ferroelectric orthorhombic hafnium oxide, pair made of F substituting for O and Si substituting for Hf, net charge 0, electron spin 1/2, host O site with 3 bonds to Hf averaging 2.10 Å, symmetry close to C1 by HSE06 (remark: this charge is never the stable one; the electron may be partly the host's own) => integrated spin density summed over all F sites 0.04 electrons, integrated spin density summed over all Hf sites 0.04 electrons, integrated spin density summed over all O sites 0.32 electrons, integrated spin density summed over all Si sites 0.60 electrons
ordered Hf₀.₅Zr₀.₅O₂ in No. 7, pair made of F substituting for O and Mg substituting for Hf, polar orthorhombic polymorph, (001) planes occupied alternately by hafnium and zirconium, net charge 0, electron spin 1/2, at the oxygen position averaging 2.11 Å from 1 Hf and 2 Zr, symmetry close to C1 by PBEsol on HSE06 geometries (remark: this charge is never the stable one) => integrated spin density summed over all F sites 0.00 electrons, integrated spin density summed over all Hf sites -0.01 electrons, integrated spin density summed over all Mg sites 0.00 electrons, integrated spin density summed over all O sites 1.03 electrons, integrated spin density summed over all Zr sites -0.02 electrons
gallium nitride, pair made of Sc substituting for Ga and an interstitial F atom, charge state 0, total spin 1/2, point group approx. Cs by DD-PBE0 on HSE06 geometries (remark: this charge is never the stable one) => integrated spin density summed over all F sites 0.08 electrons, integrated spin density summed over all Ga sites -0.01 electrons, integrated spin density summed over all N sites 0.93 electrons, integrated spin density summed over all Sc sites 0.00 electrons
silicon, pair made of a substitutional Se dopant and an interstitial F atom, charge state 0, total spin 1/2, point group approx. Cs by r2SCAN on HSE06 geometries (remark: probably depends on the cell's size; sensitive to the k-mesh) => integrated spin density summed over all F sites 0.02 electrons, integrated spin density summed over all Se sites 0.03 electrons, integrated spin density summed over all Si sites 0.95 electrons
zircon-type hafnium silicate, pair made of F substituting for O and an O vacancy, charge state -2, total spin 1/2, point group approx. Cs by HSE06 => integrated spin density summed over all F sites 0.00 electrons, integrated spin density summed over all Hf sites 0.49 electrons, integrated spin density summed over all O sites 0.27 electrons, integrated spin density summed over all Si sites 0.24 electrons
zircon (ZrSiO₄), pair made of F substituting for O and Y substituting for Zr, spin-1/2 center with charge +1 and roughly C1 symmetry by PBEsol on HSE06 geometries => integrated spin density summed over all F sites 0.00 electrons, integrated spin density summed over all O sites 1.03 electrons, integrated spin density summed over all Si sites -0.01 electrons, integrated spin density summed over all Y sites 0.00 electrons, integrated spin density summed over all Zr sites -0.02 electrons
IGZO in No. 10, pair made of W substituting for In and an interstitial F atom, row-ordered Ga/Zn, charge state +1, S = 1/2, at the In site coordinated by 6 O (average distance 2.19 Å), approximately Cs symmetry by HSE06 (remark: sensitive to the k-mesh) => integrated spin density summed over all F sites 0.00 electrons, integrated spin density summed over all Ga sites 0.00 electrons, integrated spin density summed over all In sites 0.04 electrons, integrated spin density summed over all O sites 0.18 electrons, integrated spin density summed over all W sites 0.77 electrons, integrated spin density summed over all Zn sites 0.00 electrons